First-principles data

With r²SCAN+rVV10, we obtain for a shorted capacitor of polar (Pca21) Hf0.5Zr0.5O2 (001) between Mo(110) electrodes (8 cation planes thick, ordered alloy, bcc Mo strained to fit the film, abrupt single-domain model, polarization counted from cubic fluorite, with 1/2 N added for each outermost cation at its top interface, polarized toward the top interface) (remark: not checked against measurements) an out-of-plane electric field in the film (negative if it opposes the polarization) of -0.4 MV/cm.